Calculated properties

With RPBE//r2SCAN+rVV10, we obtain for the reaction Ga(C2H5)3(g) → Ga(C2H5)2* + C2H5* (dissociative adsorption; Ga(C2H5)2 goes to the Si rest atom and C2H5 to the Si adatom) at an adatom and the nearest rest atom (bare Si and bare Si) on 2×2 adatom structure of clean Si(111) (1.54 nm² cell) (remark: not checked against measurements) an energy of adsorption before reaction, with negative values for bound states of 0.03 eV and a ΔE$_{rxn}$ from the separated reactants to the product of -1.62 eV. With RPBE//r2SCAN+rVV10, we obtain for the etch step HBr(g) → Br (on 1 Ti) + H (on 1 O), with the surface's Ti-F formed (HBr splitting its H-Br bond, starting over Ti and O) on fluorinated anatase TiO2(001), with 4.7 terminal F per nm² (1.28 nm² cell) (remark: not checked against measurements) an energy of adsorption before the reaction step (negative if bound) of 0.09 eV and a ΔE from the separated reactants to the product of 0.04 eV. Calculations on the etch step (*Ge)2(*GeH)Si(OH) + HBr(g) → (*Ge)(*GeH)SiBr(OH) + *GeH (HBr breaking the Si-Ge back bond) on Si0.5Ge0.5(100), with OH on each dimer's Si and H on its Ge, on alternate sides of the row (at the Si that starts bonded to O at 1.66, Ge at 2.39, Ge at 2.39 and Ge at 2.46 Å, whose 2.39 Å bond breaks, 1.22 nm² cell) with rev-vdW-DF2//r2SCAN+rVV10 (remark: not checked against measurements; one random arrangement of the alloy) yield an energy change on adsorption of the intact reactant (negative if bound) of -0.48 eV, a reaction energy ΔE$_{r}$ (product relative to isolated reactants) of -0.20 eV and a reaction energy from separated reactants to product at the most favorable site found of -0.52 eV. With r2SCAN+rVV10, we obtain for the reaction Si-O-H* + SiH3(NiPr2) → Si-O-SiH3* + HNiPr2 (next cycle's ligand exchange; following O-H* + SiCl4 → O-SiCl3* + HCl and then O-SiCl3* + H2O → O-SiCl2(OH)* + HCl and then O-SiCl2(OH)* + H2O → O-SiCl(OH)2* + HCl and then O-SiCl(OH)2* + H2O → O-Si(OH)3* + HCl; the grafted Si is bonded to one O of the surface) on α-cristobalite SiO$_{2}$(101) at a hydroxyl coverage of 4.9 nm⁻² (one OH per silanol Si) (1.63 nm² cell) (remark: not checked against measurements) an energy change on reactant adsorption (adsorbed minus separated) of -0.89 eV, an overall reaction energy ΔE (isolated reactants → isolated products) of -0.63 eV and a final-state energy with the by-product desorbed, referenced to the isolated reactants (best site found) of -0.79 eV. With rev-vdW-DF2//r2SCAN+rVV10, we obtain for the etch step (*Ge)3Ge(NH2) + H2O(g) → (*Ge)2Ge(NH2)(OH) + *GeH (H2O breaking the Ge-Ge back bond) on slab of Ge(111) whose top-layer atoms are each capped with one H (1.25 nm² cell) (remark: not checked against measurements) an energy change on adsorption of the intact reactant (negative if bound) of -0.32 eV and a reaction energy ΔE$_{r}$ (product relative to isolated reactants) of 0.79 eV. With r2SCAN+rVV10, we obtain for the etch step (*N)2(*NH)SiH + HF(g) → (*N)(*NH)SiHF + *NH (HF breaking the Si-N back bond (to *N)) on β-phase Si$_{3}$N$_{4}$(0001) with 6.0 Si-H and 6.0 NH per square nanometre (1.50 nm² cell) (remark: not checked against measurements) an energy change on adsorption of the intact reactant (negative if bound) of -0.52 eV, a reaction energy ΔE$_{r}$ (product relative to isolated reactants) of -0.09 eV and a reaction energy from separated reactants to product at the most favorable site found of -0.52 eV. Calculations on the reaction O-H* + ZnEt2 → O-ZnEt* + C2H6 (first ligand exchange) on hydroxylated monoclinic ZrO$_{2}$(001), with 7.5 bridging OH per nm² (1.07 nm² cell) with rev-vdW-DF2//r2SCAN+rVV10 (remark: not checked against measurements) yield an energy change on reactant adsorption (adsorbed minus separated) of -0.84 eV, an overall reaction energy ΔE (isolated reactants → isolated products) of -1.79 eV, a final-state energy with the by-product desorbed, referenced to the isolated reactants (best site found) of -1.83 eV, an E(adsorbed products before desorption) − E(separated reactants) of -1.96 eV and an energy required to desorb the gaseous product of 0.17 eV. With RPBE//r2SCAN+rVV10, we obtain for the reaction N2H4(g) → N2H3* + H* (dissociative adsorption; N2H3 goes to the In atom and H to the N atom) at two top atoms that face each other across a trough (bare In and bare N) on clean InN(10-10) (1.61 nm² cell) (remark: not checked against measurements) an energy of adsorption before reaction, with negative values for bound states of -1.03 eV and a ΔE$_{rxn}$ from the separated reactants to the product of -1.55 eV. With RPBE//r2SCAN+rVV10, we obtain for the etch step NF3(g) → F (on 1 Ga) + NF2 (on 1 As) (NF3 breaking its N-F bond) on clean GaAs(110) (1.35 nm² cell) (remark: not checked against measurements) an energy change on adsorption of the intact reactant (negative if bound) of 0.20 eV and a reaction energy ΔE$_{r}$ (product relative to isolated reactants) of -1.44 eV. With HSE06-D3(BJ)//r2SCAN+rVV10, we obtain for the reaction O-InMe2* + O3 → O-InMe(OOOMe)* (oxidant's insertion; following O-H* + InMe3 → O-InMe2* + CH4; the grafted In is bonded to one O and one OH of the surface) on bixbyite In$_{2}$O$_{3}$(111) ALD starting surface with 3.4 bridging hydroxyls (OH) per nm² (1.78 nm² cell) (remark: not checked against measurements; the surface has already gained unpaired spins) an energy of adsorption before reaction, with negative values for bound states of -0.68 eV. With r2SCAN+rVV10, we obtain for the ligand transfer Cl* + HI → I* + HCl, which hands I to a top Hf atom (originally bonded to 4 O and 3 Cl) on Cl-covered monoclinic HfO$_{2}$(-111), 9.2 Cl atoms/nm² (1.31 nm² cell) (remark: not checked against measurements; includes the strain of a crowded layer) an energy of adsorption before the reaction step (negative if bound) of -0.26 eV and a reaction energy with the surface in its lowest-energy configuration found, separated reactants to separated products of 0.28 eV. With rev-vdW-DF2//r2SCAN+rVV10, we obtain for the ligand transfer F* + AlCl(CH3)2 → CH3* + AlFCl(CH3), which hands CH3 to the added Al atom (originally bonded to 5 F; already with 1 CH3 in place of as many F) on α-AlF$_{3}$(01-12) with one extra AlF$_{3}$ formula unit (1.92 nm² cell) (remark: not checked against measurements) an energy of adsorption before the reaction step (negative if bound) of -1.93 eV, an overall reaction energy, separated reactants to separated products of 0.28 eV, an energy of reaction from the isolated reactants to the adsorbed products, without desorption of -2.34 eV and an energy change on desorption of the gaseous product of 2.62 eV. With HSE06-D3(BJ)//r2SCAN+rVV10, we obtain for the ligand transfer F* + SiF3Cl → Cl* + SiF4, which hands Cl to a top Li atom (originally bonded to 5 F) on LiF(100) slab (1.18 nm² cell) (remark: not checked against measurements) an energy of adsorption before the reaction step (negative if bound) of -0.49 eV, an overall reaction energy, separated reactants to separated products of -0.39 eV, an energy of reaction from the isolated reactants to the adsorbed products, without desorption of -0.73 eV and an energy change on desorption of the gaseous product of 0.34 eV. Calculations on the etch step *InF + HF(g) → *InF-F + H (on 1 P), where F is shared with In (HF splitting its H-F bond; once the site has reacted with 1 HF) on bare InP(110) (1.47 nm² cell) with r2SCAN+rVV10 (remark: not checked against measurements) yield an energy of adsorption before the reaction step (negative if bound) of -1.22 eV and a ΔE from the separated reactants to the product of -0.83 eV. Calculations on the reaction ZnEt2 → ZnEt* + Et* (dissociative adsorption) on Cu(110) clean surface (1.08 nm² cell) with RPBE//r2SCAN+rVV10 (remark: not checked against measurements) yield an energy of adsorption before reaction, with negative values for bound states of -0.01 eV, a ΔE$_{rxn}$ from the separated reactants to the product of -0.30 eV and a reaction energy at the most stable site found, from separated reactants to product of -0.47 eV. Calculations on the reaction AsH3(g) → AsH2* + H* (dissociative adsorption; AsH2 goes to the In atom and H to the Sb atom) at two bonded surface atoms (bare In and bare Sb) on clean InSb (110) (1.80 nm² cell) with rev-vdW-DF2//r2SCAN+rVV10 (remark: not checked against measurements) yield an energy of adsorption before reaction, with negative values for bound states of -0.43 eV, a ΔE$_{rxn}$ from the separated reactants to the product of -0.09 eV and a reaction energy at the most stable site found, from separated reactants to product of -0.35 eV. With r2SCAN+rVV10, we obtain for the etch step CCl4(g) → CCl3 (near the surface, with no covalent bond to it) + Cl (on 1 Al), with the surface's Al-O formed, where the CCl3 is held as a cation (CCl4 breaking its C-Cl bond) on clean amorphous Al$_{2}$O$_{3}$ surface (1.11 nm² cell) (remark: not checked against measurements; one patch of a glass that a learned potential made) an energy change on adsorption of the intact reactant (negative if bound) of -0.68 eV and a reaction energy ΔE$_{r}$ (product relative to isolated reactants) of -0.54 eV. Calculations on the reaction H2(g) → H* + H* (dissociative adsorption) at the two atoms of one dimer (bare As and bare As) on bare AlAs(001)-c(4×4) (β structure) (the dimer is the middle one of its block, 1.28 nm² cell) with rev-vdW-DF2//r2SCAN+rVV10 (remark: not checked against measurements) yield an energy of adsorption before reaction, with negative values for bound states of -0.03 eV. Calculations on the ligand transfer F* + TiCl4 → Cl* + TiFCl3, which hands Cl to a top Hf atom (originally bonded to 6 F; already with 1 Cl in place of as many F) on HfF$_{4}$(100) slab (1.52 nm² cell) with RPBE//r2SCAN+rVV10 (remark: not checked against measurements) yield an energy of adsorption before the reaction step (negative if bound) of 0.95 eV, an overall reaction energy, separated reactants to separated products of 0.41 eV, an energy of reaction from the isolated reactants to the adsorbed products, without desorption of 0.97 eV and an energy change on desorption of the gaseous product of -0.56 eV. With RPBE//r2SCAN+rVV10, we obtain for the reaction AsH3(g) → AsH2* + H* (dissociative adsorption; AsH2 goes to the Ga rest atom and H to the Ga adatom) at an adatom and the nearest rest atom (bare Ga and bare Ga) on clean GaN(0001) with a 2×2 Ga-adatom reconstruction (1.05 nm² cell) (remark: not checked against measurements) an energy of adsorption before reaction, with negative values for bound states of -0.24 eV and a ΔE$_{rxn}$ from the separated reactants to the product of -0.94 eV. With HSE06-D3(BJ)//r2SCAN+rVV10, we obtain for the reaction Ge2H6(g) → GeH3* + GeH3* (dissociative adsorption) at the two atoms of one dimer (bare Si and bare Si) on pseudomorphic Si$_{0.25}$Ge$_{0.75}$(001)-2×1 on the Si lattice (−3.0% strain), with co-adsorbed H on sites surrounding the reaction site (2.36 nm² cell) (remark: not checked against measurements; one random arrangement of the alloy) an energy of adsorption before reaction, with negative values for bound states of -0.75 eV and a ΔE$_{rxn}$ from the separated reactants to the product of -2.86 eV. Calculations on the reaction WF6 → WF5* + F* (dissociative adsorption) on pristine TiN(100) surface (1.16 nm² cell) with r2SCAN+rVV10 (remark: not checked against measurements; its electronic state is in doubt) yield an energy of adsorption before reaction, with negative values for bound states of -3.66 eV. Calculations on the reaction O-H* + TiCl4 → O-TiCl3* + HCl (first ligand exchange) on hydroxylated bixbyite Y2O3(111), with 3.1 bridging OH per nm² (1.94 nm² cell) with RPBE//r2SCAN+rVV10 (remark: not checked against measurements) yield an energy of adsorption before reaction, with negative values for bound states of -1.21 eV, a best-site reaction energy including product desorption, from separated reactants to separated products (best of the sites found) of -0.77 eV and an energy of reaction from isolated reactants to adsorbed products, before any product desorbs of -0.56 eV. With HSE06-D3(BJ)//r2SCAN+rVV10 with a ωB97M-V cluster correction, we obtain for the reaction GeH4(g) → GeH3* + H* (dissociative adsorption; GeH3 goes to the C atom and H to the Si atom) at two bonded surface atoms (bare Si and bare C) on 4H-SiC(11-20) passivated with hydrogen except at the sites involved (1.07 nm² cell) (remark: not checked against measurements) an energy change on reactant adsorption (adsorbed minus separated) of -0.44 eV and a ΔE$_{rxn}$ (separated reactants → product) of -2.72 eV.